DFT results

Crystal  Symmetry  Case  Method  Remark  Result  experiment
tetragonal GaIr2CaSi  #129  (100)-oriented surface, slab thickness = 6.2 Å  SCAN+rVV10  -  DOS within ~0.2 eV of EF 0.422 states/eV per atom  -
Ge3Si2C  I-4m2  (100) surface, 7.4 Å film, hydrogen-capped  DFT-r2SCAN  -  calculated minimum direct band gap 0.571 eV  -
W2AlGaSe8  Cm  -  SG4  -  enthalpy of formation -0.37 eV atom⁻¹  -
tetragonal Zr3S  #82  (100)-oriented surface, slab thickness = 10.7 Å  r2SCAN+SOC  -  DOS within ~0.2 eV of EF 0.967 states/eV per atom  -
RhCu2Al3  P-3m1  (11-20) surface, 4.2 Å film  DFT-PBEsol  doubtful  DOS within ~0.2 eV of EF 0.390 states/eV per atom  -
Ta4TiC5  R-3m  -  DFT-HSE06  -  DOS within ~0.4 eV of EF 0.253 states/eV per atom  -
monoclinic AsSeCl  #12  freestanding sheet, 2 layers thick  r2SCAN+D3(BJ)  -  CBM effective mass 0.54 m_e  -
KLi6IrO6  R-3m  neutral O interstitial, 28-atom cell, from the pure elements  rev-vdW-DF2  doubtful: it includes the strain energy of another functional's geometry  ΔEf 0.83 eV  -
Sr3MnN3  P63/m  -  DFT-HSE06  -  largest on-site spin moment 1.702 Bohr magnetons  -
hexagonal AgBa2LiP2  #187  (11-20)-oriented surface, slab thickness = 6.7 Å  WC  -  CBM depth below vacuum 2.29 eV  -
hexagonal BiSeBr  #186  freestanding sheet, 2 layers thick  PBEsol+D3(BJ)  doubtful  ionization potential 6.27 eV  -
tetragonal AlGa2AgLa  #119  (100)-oriented surface, slab thickness = 6.4 Å  DFT-r2SCAN  -  mean nearest-neighbour (NN) spacing 2.701 Å; height difference between the highest and lowest nuclei in the film 4.838 Å; smallest interatomic separation 2.437 Å  -
CaPtSiGe2  I4mm  -  WC  -  DOS within ~0.2 eV of EF 0.326 states/eV per atom  -
tetragonal Pt2Co  #141  (001)-oriented surface, slab thickness = 22.9 Å  DFT-HSE06  -  magnetization M 0.93 μ_B/atom  -
orthorhombic VMoS3Se  #25  -  optB88-vdW  -  DOS within ~0.4 eV of EF 0.552 states/eV per atom  -
orthorhombic Sn2AuNi  #59  (010)-oriented surface, slab thickness = 9.0 Å  r2SCAN+rVV10  -  surface energy σ 0.97 J m-2  -
hexagonal AlNb4SiC2  #187  substitutional indium impurity at the silicon site, 1 out of 4  DFT-PBEsol  -  DOS within ~0.4 eV of EF 0.402 states/eV per atom  -
TiNbWN3  P-6  neutral Nb vacancy, 36-atom cell  rev-vdW-DF2  -  DOS within ~0.4 eV of EF 0.217 states/eV per atom  -
Co3Al  Fm-3m  (110) surface, 7.9 Å film  DFT-HSE06  -  calculated energy band gap 0.00 eV  -
CoGe2  I4/mcm  (101) surface, 5.6 Å film  HSEsol  -  calculated energy band gap 0.00 eV  bulk CoGe2 (phase not stated): band gap = 0 eV (metallic, no gap)
Ra2Mg2SbPH2  Pm  -  DFT-HSE06  -  crystal density 5.470 g/cm³; mean nearest-neighbour (NN) spacing 2.305 Å; mean P–neighbor distance (3 nearest neighbors) 2.600 Å; mean Sb–neighbor distance (3 nearest neighbors) 2.827 Å  -
SnTe5  P2/m  (100) surface, 21.9 Å film  r2SCAN+D3(BJ)-ATM  -  calculated energy band gap 0.00 eV  -
Mn2Ge  -  (10-10)-oriented slab, roughly 14 Å in thickness, outermost Mn sites occupied by Fe  BLYP  -  magnetization M 1.49 μ_B/atom  -
trigonal BiCuAuIn  #156  neutral indium antisite on the bismuth site, 36 atoms/cell  DFT-HSE06  -  DOS within ~0.4 eV of EF 0.311 states/eV per atom  -